Task: estimate the r²SCAN result for the (110) surface of Ca2AlSbO6 (P21/c) (remark: may be polar).
Answer: E_surf 1.8 J/m^2

Task: estimate the r²SCAN result for a tetragonal magnesium gold oxide MgAu2O4(121) slab (I4_1/a) (remark: may be polar).
Answer: E_surf 1.3 J/m^2

Task: estimate the r²SCAN result for the (221) surface of LiPtAl2 (Fm-3m).
Answer: E_surf 1.3 J/m^2

Q: What does r²SCAN give for a hexagonal Zr3SiC2(20-21) slab (P6_3/mmc)?
A: The E_surf is 2.0 J/m^2.

Q: What does r²SCAN give for an orthorhombic GaHf2SbO8(010) slab (Immm)?
A: The E_surf is 1.3 J/m^2.

Task: estimate the r²SCAN result for the (100) surface of Zn2Ge5N8 (P-42m).
Answer: E_surf 2.2 J/m^2

Q: What does r²SCAN give for the (11-1) surface of Be3V2O8 (C2)?
A: The E_surf is 0.4 J/m^2.

Task: estimate the r²SCAN+rVV10 result for an orthorhombic TeSeO4(011) slab (Pbam).
Answer: E_surf 0.6 J/m^2